DFT results

Calculations on monoclinic La2NiMnO6 with r2SCAN+U yield an elastic constant (C46) of 1.4 GPa.
Calculations on Ba(SCN)Cl·H2O (Pnma) with r2SCAN+rVV10 yield an elastic constant (C11) of 63.6 GPa, an elastic constant (C12) of 22.0 GPa, an elastic constant (C13) of 19.9 GPa, an elastic constant (C22) of 50.4 GPa, an elastic constant (C23) of 21.3 GPa and an elastic constant (C33) of 33.6 GPa.
With r2SCAN+U, we obtain for SrCrO3 (P21/m) an elastic constant (C46) of -4.5 GPa.
Calculations on PtCuZn (Imm2) with DFT (r2SCAN) yield an elastic constant (C11) of 290 GPa, an elastic constant (C12) of 131 GPa, an elastic constant (C13) of 114 GPa, an elastic constant (C22) of 207 GPa, an elastic constant (C23) of 176 GPa and an elastic constant (C33) of 284 GPa.
With DFT (r2SCAN), we obtain for KZr(HPO4)(PO4) (P2/c) an elastic constant (C11) of 101 GPa, an elastic constant (C12) of 22.3 GPa, an elastic constant (C13) of 28.1 GPa, an elastic constant (C22) of 116 GPa, an elastic constant (C23) of 31.4 GPa and an elastic constant (C33) of 68.8 GPa.
Calculations on Mg2TaNbN4 (P2/m) with DFT (r2SCAN) yield an elastic constant (C44) of 131 GPa, an elastic constant (C55) of 130 GPa, an elastic constant (C66) of 184 GPa, an elastic constant (C15) of -4.5 GPa, an elastic constant (C25) of 4.8 GPa and an elastic constant (C35) of -0.8 GPa.
Calculations on Yb2Zn3Ge3 (C2/m) with DFT (r2SCAN) yield an elastic constant (C46) of 4.7 GPa.
Calculations on Y6BiAs3P2 (C2/m) with r2SCAN+rVV10 yield an elastic constant (C11) of 181 GPa, an elastic constant (C12) of 28.5 GPa, an elastic constant (C13) of 32.0 GPa, an elastic constant (C22) of 148 GPa, an elastic constant (C23) of 65.6 GPa and an elastic constant (C33) of 146 GPa.